Calculated properties

| crystal | theory | remark | result |
|---|---|---|---|
| single Ir atom on bicrystalline freestanding monolayer h-BN, 21.8° tilt boundary, 5-7 ring structure with B-B bonds | rev-vdW-DF2 on r²SCAN+rVV10 geometries | not checked against measurements | barrier to pass through the sheet from where it lands (from above) 2.65 eV; barrier to pass through the sheet from where it lands (from below) 2.65 eV |
| single Al adatom on free-standing graphene containing a reconstructed V2(555-777) divacancy | r²SCAN+rVV10 | not checked against measurements | barrier to pass through the sheet from where it lands 3.98 eV |
| one Pt atom on free-standing graphene with a divacancy whose 4 rim atoms are alternately substituted by N and O | r²SCAN+rVV10 | not checked against measurements; a trap on the path costs more to leave; leaving the opening costs more; this method shows no barrier at that structure | barrier to pass through the sheet from where it lands -0.04 eV |
| one Al atom on free-standing single-layer 1H-MoS2 with 2 S vacancies at nearest separation across the two faces, at +6% (tensile) biaxial strain | HSE06+rVV10 on r²SCAN+rVV10 geometries | not checked against measurements; leaving the opening costs more | barrier to pass through the sheet from where it lands 0.38 eV; barrier to pass through the sheet from its deepest site 0.33 eV |
| one Na atom on free-standing monolayer 1H-WSe2 with a vacancy of one W and three of its Se neighbours (cut from the upper face) | rev-vdW-DF2 on r²SCAN+rVV10 geometries | not checked against measurements; leaving the opening costs more | barrier to pass through the sheet from where it lands (from above) 1.15 eV; barrier to pass through the sheet from where it lands (from below) 1.09 eV |
| one Re atom on free-standing monolayer 1H-MoS2 with one S vacancy in the upper face | r²SCAN+rVV10 | not checked against measurements; from below, a trap on the path costs more to leave; assumes that the spin changes freely | barrier to pass through the sheet from where it lands (from above) 3.49 eV; barrier to pass through the sheet from where it lands (from below) 0.86 eV |
| free-standing h-BN monolayer with one hexagonal ring removed and its 6 rim atoms each terminated with one H, plus one Sb adatom | RPBE on r²SCAN+rVV10 geometries | not checked against measurements; assumes that the spin changes freely | barrier to pass through the sheet from where it lands 1.83 eV |
| Y adatom (single atom) on defect-free freestanding graphene | RPBE on r²SCAN+rVV10 geometries | not checked against measurements; assumes that the spin changes freely | barrier to pass through the sheet from where it lands 7.92 eV |
| one Cr atom on free-standing pristine graphene, at 4% biaxial tension | r²SCAN+rVV10 | not checked against measurements; assumes that the spin changes freely | barrier to pass through the sheet from where it lands 6.15 eV |
| one Ti atom on substrate-free monolayer 1H-MoSe2 with a Mo-centred vacancy complex that includes all six Se neighbours, three from each face | r²SCAN+rVV10 | not checked against measurements; may not be converged; the empty opening is metastable; a trap on the path costs more to leave; leaving the opening costs more | barrier to pass through the sheet from where it lands 0.35 eV |
| Zn single atom + V_S(top) in free-standing 1H-MoS2 monolayer | r²SCAN+rVV10 | not checked against measurements; assumes that the spin changes freely | barrier to pass through the sheet from where it lands (from above) 4.97 eV; barrier to pass through the sheet from where it lands (from below) 4.09 eV |
| single Co atom on suspended single-layer InSe with one V_Se in the top face | HSE06+rVV10 on r²SCAN+rVV10 geometries | not checked against measurements; from below, a trap on the path costs more to leave | barrier to pass through the sheet from where it lands (from above) 0.65 eV; barrier to pass through the sheet from where it lands (from below) 0.48 eV |
| one Mo atom adsorbed on 4% biaxially tensile-strained free-standing monolayer h-BN with a single B vacancy | RPBE on r²SCAN+rVV10 geometries | not checked against measurements; leaving the opening costs more | barrier to pass through the sheet from where it lands 1.21 eV |
| isolated Cu atom on suspended defect-free single-layer 2H-WSe2, strained 2% biaxially in tension | RPBE on r²SCAN+rVV10 geometries | not checked against measurements | barrier to pass through the sheet from where it lands 1.85 eV |
| single K atom on free-standing ML 1H-WSe2 with a pair of nearest-neighbour vacant Se columns | HSE06+rVV10 on r²SCAN+rVV10 geometries | not checked against measurements | barrier to pass through the sheet from where it lands 1.92 eV |
| one Li atom on free-standing monolayer 1H-MoSe2 with two Se vacancies, one in each face and as close as they can be | RPBE on r²SCAN+rVV10 geometries | not checked against measurements | barrier to pass through the sheet from where it lands 3.92 eV |